Crystal	System	Functional	Remark	Biaxial strain of the α-In2Se3-type In2S3 layer [%]	Magnitude of the electrostatic potential step across a lone α-In2Se3-type In2S3 layer on this lattice [V]	Isotropic in-plane strain imposed on the SnSe$_2$ layer [%]
SnSe$_2$/In$_2$S$_3$ heterobilayer with polar α-In$_2$Se$_3$-type In$_2$S$_3$	1×1 on 1×1 cells, the polar layer strained to fit	r2SCAN+rVV10	not checked against measurements	-1.34	1.663	0.00